Computed values

K3Ta2PbO9 (P-3m1), Rb substituting for K (site 1 of 2), 1 in 6 by DFT (r2SCAN) => electronic DOS in a window of about ±0.4 eV centered on the Fermi energy 0.465 states/eV per atom
Ti2Ge (I4/mmm), Pb(Ge), 1 in every 10 substituted by OFR2 => electronic DOS in a window of about ±0.4 eV centered on the Fermi energy 0.999 states/eV per atom
BaZn2GeSi (I4mm), La substituting for Ba, 1 in 5 by DFT (r2SCAN) => electronic DOS in a window of about ±0.4 eV centered on the Fermi energy 0.212 states/eV per atom
Al13Ba7 (P-3m1), In(Al) (11-fold site), 1 in every 26 substituted by r2SCAN+SOC => electronic DOS in a window of about ±0.4 eV centered on the Fermi energy 0.438 states/eV per atom
ScAuIn5 (P4/mmm), Al substituting for In (11-fold site), 1 in 20 by DFT (r2SCAN) => electronic DOS in a window of about ±0.4 eV centered on the Fermi energy 0.414 states/eV per atom
RhSrBaGe (R3m), Ca(Sr), 1 in every 7 substituted by rev-vdW-DF2 => electronic DOS in a window of about ±0.4 eV centered on the Fermi energy 0.905 states/eV per atom
MgZn2-type Os2Yb, neutral V(Os) (6-fold site), supercell of 36 atoms by hybrid DFT (HSE06) => electronic DOS in a window of about ±0.4 eV centered on the Fermi energy 0.949 states/eV per atom
Ti10BC5Si4 (P2/m) by DFT-LDA => electronic DOS in a window of about ±0.4 eV centered on the Fermi energy 0.329 states/eV per atom